Task: estimate the rev-vdW-DF2//r²SCAN+rVV10 result for the reaction PH2* → PH* + H* (decomposition of an adsorbed fragment; the group's H moves to a surface Si atom that is two bonds from its site, and its P atom bonds to a surface Si atom that is bonded to its site) at the two atoms of one dimer (Si-PH2 and Si-H) on otherwise bare Si(001)-(2×1) with one Ge atom immediately beneath the site (2.36 nm² slab cell) (remark: r2SCAN+rVV10 missed its lab check on barriers; a bare dimer is flat rather than buckled in some state).
Answer: activation barrier 0.94 eV and reverse barrier 0.83 eV

Task: estimate the HSE06-D3(BJ)//r²SCAN+rVV10 result for the etch step (*Si)3Si• + SF4(g) → (*Si)3SiF + SF3(g) (the dangling bond taking F from SF4) on Si(111) with a single hydrogen atom chemisorbed on each first-layer silicon atom (periodic slab with a lateral area of 1.15 nm²) (remark: this method missed its lab check on barriers; semilocal DFT tends to lower or remove radicals' barriers).
Answer: activation barrier (from the adsorbed state) 0.58 eV, transition-state energy (relative to the separated reactants) 0.16 eV and overall barrier (largest rise from any state to a later one, desorption included) 0.58 eV

Task: estimate the HSE06-D3(BJ)//r²SCAN+rVV10 with a ωB97M-V cluster correction result for the etch step (*O)2Si(OH)2 + HCOOH(g) → (*O)Si(OCHO)(OH)2 + *OH (HCOOH breaking the Si-O back bond) on OH-terminated α-quartz SiO2(0001) (geminal silanols, 9.7 OH/nm²) (periodic slab with a lateral area of 1.44 nm²) (remark: r2SCAN+rVV10 missed its lab check on barriers).
Answer: activation barrier (from the adsorbed state) 2.22 eV, transition-state energy (relative to the separated reactants) 1.65 eV and reverse barrier 0.45 eV

Task: estimate the r²SCAN+rVV10 result for the reaction SiH3CH3(g) → SiH2CH3* + H* (dissociative adsorption) at the two atoms of one dimer (bare Si and bare Si) on clean Si(001)-(2×1) surface with a nearby C atom in the nearest equivalent top site without a bond to the reaction site (2.36 nm² slab cell) (remark: this method missed its lab check on barriers).
Answer: activation barrier (from the adsorbed state) 0.23 eV, transition-state energy (relative to the separated reactants) -0.34 eV and reverse barrier 2.02 eV

Task: estimate the HSE06-D3(BJ)//r²SCAN+rVV10 result for the reaction C3H4F3S* → C3H3F3 + S* + H* at a full inhibitor layer of CF3C2H4SH (bound by CF3C2H4SH + NH2* → C3H4SF3* + NH3; 3.4 per nm²) on amorphous Si3N4 surface with 4.3 NH2 nm⁻² and 4.3 NH nm⁻² (lateral cell area: 1.16 nm²) (remark: r2SCAN+rVV10 missed its lab check on layers' densities and losses; its edge-sharing tetrahedra may be unusually reactive; one patch of a glass that a learned potential made; the slab has a lower form).
Answer: activation barrier 2.13 eV, reaction energy (to the adsorbed products) 1.20 eV, reaction energy (to the separated products) 1.61 eV and desorption energy of the gaseous product 0.42 eV

Task: estimate the HSE06-D3(BJ)//r²SCAN+rVV10 result for the ligand transfer F* + Si(CH3)4 → CH3* + SiF(CH3)3, which hands CH3 to a top Ca atom (originally bonded to 7 F) on CaF2 (111) (lateral cell area of 1.52 nm²) (remark: r2SCAN+rVV10 missed its lab check on barriers; a lower path may exist).
Answer: activation barrier (from the adsorbed state) 2.56 eV, transition-state energy (relative to the separated reactants) 2.09 eV, reverse barrier (from the adsorbed products) 1.15 eV and overall barrier (largest rise from any state to a later one, desorption included) 2.56 eV

Task: estimate the rev-vdW-DF2//r²SCAN+rVV10 result for the etch step (*Ge)GeCl3 + *Ge-Cl → *Ge-*Ge + GeCl4(g), where the two that stay were already bonded before the step (GeCl4 leaving, with a neighbour's Cl; once the site has reacted with 2 HCl) on dimer-reconstructed Ge(100)-(2×1) surface with each dimer atom capped by one Cl (lateral cell area of 1.28 nm²) (remark: r2SCAN+rVV10 missed its lab check on barriers; includes the strain of a crowded layer).
Answer: activation barrier 0.97 eV and reverse barrier (from the adsorbed products) 0.41 eV

Q: What does rev-vdW-DF2//r²SCAN+rVV10 give for the reaction O-H* + SiMe3(NMe2) → O-SiMe3* + HNMe2 (first ligand exchange) on hydroxylated α-Al2O3(1-102), with 4.1 terminal OH and 4.1 bridging OH per nm² (1.22 nm² slab cell) (remark: r2SCAN+rVV10 missed its lab check on barriers; other bonds change too; the saddle may be that of another motion)?
A: The activation barrier (from the adsorbed state) is 0.29 eV, the transition-state energy (relative to the separated reactants) is -0.47 eV, the reverse barrier (from the adsorbed products) is 0.87 eV and the overall barrier (largest rise from any state to a later one, desorption included) is 0.46 eV.

Q: What does HSE06-D3(BJ)//r²SCAN+rVV10 give for the reaction O-H* + benzaldehyde → O-(benzaldehyde·H)* on a-HfO2 with a surface OH coverage of 6.7 per nm² (lateral cell area: 1.19 nm²) (remark: r2SCAN+rVV10 missed its lab check on barriers; one patch of a glass that a learned potential made)?
A: The activation barrier (from the adsorbed state) is 1.20 eV and the transition-state energy (relative to the separated reactants) is -0.27 eV.

Q: What does rev-vdW-DF2//r²SCAN+rVV10 give for the reaction C2H5* + H2O → C2H6 + OH* at a full inhibitor layer of iodoethane (bound by EtI → C2H5* + I*; 2.7 per nm²) on clean Cu(111) (lateral cell area: 1.48 nm²) (remark: r2SCAN+rVV10 missed its lab check on layers' densities and losses)?
A: The activation barrier (from the adsorbed state) is 0.51 eV, the transition-state energy (relative to the separated reactants) is 0.49 eV, the reaction energy (from the separated reactants to the adsorbed products) is -1.10 eV, the reaction energy (from the separated reactants to the separated products) is -0.79 eV and the desorption energy of the gaseous product is 0.31 eV.